Computed values

| Compound | Symmetry | observed | Method | Result |
|---|---|---|---|---|
| LiC$_2$O$_2$ | No. 12 | - | r²SCAN | calculated density 1.91 g/cm3; energy above the lowest-energy combination of other phases 294 meV/atom; cohesive energy per atom 5.62 eV/atom |
| Au2HgAs2 | Cmcm | - | r²SCAN+rVV10 | calculated density 10.23 g/cm3; energy above the lowest-energy combination of other phases 16 meV/atom; cohesive energy per atom 2.90 eV/atom |
| rutile-type zirconium(IV) oxide | - | ZrO2 (phase not stated): density 6.1 g/cm³ (structural zirconia ceramic) | r²SCAN | calculated density 5.31 g/cm3; energy above the lowest-energy combination of other phases 62 meV/atom |
| LuMgNi$_2$B$_8$ | No. 38 | - | r²SCAN | calculated density 6.24 g/cm3; cohesive energy per atom 5.79 eV/atom; DOS at the Fermi level 0.203 per eV per atom |
| NiAs-type NiPb | - | - | r²SCAN | calculated density 11.83 g/cm3; energy above the lowest-energy combination of other phases 72 meV/atom; cohesive energy per atom 3.66 eV/atom; DOS at the Fermi level 0.52 per eV per atom |
| NaZnInTe$_3$ | No. 9 | - | r²SCAN | calculated density 4.63 g/cm3; cohesive energy per atom 2.63 eV/atom |
| RaAc3 | Pm-3m | - | PBEsol | calculated density 8.34 g/cm3; DOS at the Fermi level 1.92 per eV per atom |
| Tl2CdGeTe4 | I-42m | - | r²SCAN+rVV10 | calculated density 7.24 g/cm3; cohesive energy per atom 2.84 eV/atom |
| CaHf$_2$S$_4$ | No. 166 | - | r²SCAN+rVV10 | calculated density 6.10 g/cm3; energy above the lowest-energy combination of other phases 147 meV/atom; cohesive energy per atom 5.83 eV/atom; DOS at the Fermi level 0.46 per eV per atom |
| BiAlSCl$_4$ | No. 82 | - | r²SCAN+rVV10 | calculated density 3.56 g/cm3; energy above the lowest-energy combination of other phases 6 meV/atom; cohesive energy per atom 3.50 eV/atom |
| ZrMoP | No. 189 | - | r²SCAN | calculated density 7.57 g/cm3; energy above the lowest-energy combination of other phases -33 meV/atom; cohesive energy per atom 5.97 eV/atom; DOS at the Fermi level 0.40 per eV per atom |
| Ca$_4$Bi$_2$Te$_3$Br$_2$ | No. 164 | - | optB86b-vdW | calculated density 5.05 g/cm3 |
| gallium(I) tetrachloroaluminate | No. 121 | - | r²SCAN+D4 | calculated density 2.34 g/cm3; energy above the lowest-energy combination of other phases 21 meV/atom |
| Rb2HgF4 | Fd-3m | - | r²SCAN | calculated density 4.75 g/cm3; energy above the lowest-energy combination of other phases 100 meV/atom; cohesive energy per atom 3.06 eV/atom |
| LiTc$_2$B$_2$ | No. 127 | - | PBEsol | calculated density 7.77 g/cm3; DOS at the Fermi level 0.42 per eV per atom |
| TlAlTe$_2$ | No. 140 | - | r²SCAN+rVV10 | calculated density 6.52 g/cm3; energy above the lowest-energy combination of other phases -100 meV/atom; cohesive energy per atom 3.33 eV/atom |